DFT results

* orthorhombic Ba3FeS5 [Pnma, orthorhombic]: r²SCAN+rVV10 Bader partial charge averaged over Ba sites 1.49 e, Bader partial charge averaged over Fe sites 1.12 e, Bader partial charge averaged over S sites -1.12 e
* Ba2Pt8P [Amm2]: r2SCAN Bader partial charge averaged over Ba sites 1.34 e, Bader partial charge averaged over Pt sites -0.37 e, Bader partial charge averaged over P sites 0.25 e
* YCrS3 [Pnma]: r2SCAN Bader partial charge averaged over Y sites 2.04 e, Bader partial charge averaged over Cr sites 1.42 e, Bader partial charge averaged over S sites -1.15 e
* rhombohedral Zr2Ni3Si [R-3m, rhombohedral]: r2SCAN Bader partial charge averaged over Zr sites 1.43 e, Bader partial charge averaged over Ni sites -0.79 e, Bader partial charge averaged over Si sites -0.47 e
* tetragonal SrCo4In2Ge4 [I-42m, tetragonal]: r2SCAN Bader partial charge averaged over Sr sites 1.32 e, Bader partial charge averaged over Co sites -0.33 e, Bader partial charge averaged over In sites 0.42 e, Bader partial charge averaged over Ge sites -0.21 e
* hexagonal Ca3Co(CN)3 [P6_3/m, hexagonal]: r2SCAN Bader partial charge averaged over Ca sites 1.53 e, Bader partial charge averaged over Co sites 0.06 e, Bader partial charge averaged over C sites 0.13 e, Bader partial charge averaged over N sites -1.68 e
* tetragonal La2Zn5Si3 [P4mm, tetragonal]: r2SCAN Bader partial charge averaged over La sites 1.47 e, Bader partial charge averaged over Zn sites -0.12 e, Bader partial charge averaged over Si sites -0.79 e
* orthorhombic CaLa2Au3 [Cmmm, orthorhombic]: r2SCAN Bader partial charge averaged over Ca sites 1.39 e, Bader partial charge averaged over La sites 1.50 e, Bader partial charge averaged over Au sites -1.46 e
* cubic ErMnNi4 [F-43m, cubic]: r2SCAN Bader partial charge averaged over Er sites 1.48 e, Bader partial charge averaged over Mn sites 0.55 e, Bader partial charge averaged over Ni sites -0.51 e
* monoclinic Ba4RhPt [P2_1/c, monoclinic]: r2SCAN Bader partial charge averaged over Ba sites 0.92 e, Bader partial charge averaged over Rh sites -1.91 e, Bader partial charge averaged over Pt sites -1.79 e
* monoclinic Ni4Rh2Cu3 [C2/m, monoclinic]: r2SCAN Bader partial charge averaged over Ni sites 0.07 e, Bader partial charge averaged over Rh sites -0.29 e, Bader partial charge averaged over Cu sites 0.10 e
* monoclinic Y4RuZn [C2/c, monoclinic]: r2SCAN Bader partial charge averaged over Y sites 1.18 e, Bader partial charge averaged over Ru sites -2.54 e, Bader partial charge averaged over Zn sites -2.17 e
* rhombohedral Ba2Pt6ZnSi [R-3m, rhombohedral]: r2SCAN Bader partial charge averaged over Ba sites 1.39 e, Bader partial charge averaged over Pt sites -0.79 e, Bader partial charge averaged over Zn sites 0.45 e, Bader partial charge averaged over Si sites 1.48 e
* rhombohedral Cs2AgAl3F12 [R-3m, rhombohedral]: r2SCAN Bader partial charge averaged over Cs sites 0.95 e, Bader partial charge averaged over Ag sites 0.80 e, Bader partial charge averaged over Al sites 2.64 e, Bader partial charge averaged over F sites -0.89 e
* tetragonal ZrTi2Pt9 [P4/mmm, tetragonal]: r2SCAN Bader partial charge averaged over Zr sites 1.96 e, Bader partial charge averaged over Ti sites 1.70 e, Bader partial charge averaged over Pt sites -0.60 e
* rhombohedral Sc4RuIr2Sn [R-3m, rhombohedral]: r2SCAN Bader partial charge averaged over Sc sites 1.56 e, Bader partial charge averaged over Ru sites -1.31 e, Bader partial charge averaged over Ir sites -2.07 e, Bader partial charge averaged over Sn sites -0.78 e
* rhombohedral BaPt3In4 [R-3m, rhombohedral]: r2SCAN Bader partial charge averaged over Ba sites 1.31 e, Bader partial charge averaged over Pt sites -1.30 e, Bader partial charge averaged over In sites 0.65 e
* orthorhombic Cs2SrCl4 [Pbam, orthorhombic]: r²SCAN+rVV10 Bader partial charge averaged over Cs sites 0.86 e, Bader partial charge averaged over Sr sites 1.63 e, Bader partial charge averaged over Cl sites -0.84 e
* Li2Rh2GeO6 [C2/m]: r2SCAN Bader partial charge averaged over Li sites 0.92 e, Bader partial charge averaged over Rh sites 1.31 e, Bader partial charge averaged over Ge sites 2.40 e, Bader partial charge averaged over O sites -1.14 e
* tetragonal Ca2Pd3AuAs4 [P-4m2, tetragonal]: r2SCAN Bader partial charge averaged over Ca sites 1.47 e, Bader partial charge averaged over Pd sites -0.42 e, Bader partial charge averaged over Au sites -0.46 e, Bader partial charge averaged over As sites -0.30 e
* tetragonal CsPb2Cl5: r²SCAN+rVV10 Bader partial charge averaged over Cs sites 0.87 e, Bader partial charge averaged over Pb sites 1.32 e, Bader partial charge averaged over Cl sites -0.70 e
* orthorhombic BaAg2In5 [Immm, orthorhombic]: r2SCAN Bader partial charge averaged over Ba sites 1.28 e, Bader partial charge averaged over Ag sites -0.59 e, Bader partial charge averaged over In sites -0.02 e
* Cu2CoF6 [C2/m]: r²SCAN+U Bader partial charge averaged over Cu sites 1.45 e, Bader partial charge averaged over Co sites 1.58 e, Bader partial charge averaged over F sites -0.74 e
* monoclinic Ni2Pd8Al [C2/m, monoclinic]: r2SCAN Bader partial charge averaged over Ni sites 0.37 e, Bader partial charge averaged over Pd sites -0.32 e, Bader partial charge averaged over Al sites 1.82 e